Computed values

[LDA+SOC] Al4TeSeS2 (P3m1), Zn substituting for Al (site 4 of 4), 25% Zn: calculated HOMO-LUMO energy gap ΔEHL = 0.000 eV
[PBEsol] VGeO4 (Cmmm): total magnetic moment per atom = 0.16 Bohr magnetons per atom